Calculated properties

At the r²SCAN+D3(BJ) level, HfSnPtSe6 in R3 (+2.4% biaxial strain in the (0001) plane) shows a lattice parameter a of 6.629 Å, a c of 18.02 Å, a ρ_calc of 7.018 g/cm^3, a nearest-neighbor distance averaged over all atoms of 2.579 Å, a minimum first-shell coordination distance d_min of Pt of 2.539 Å and a distance from Pt to its farthest first-shell neighbor of 2.540 Å.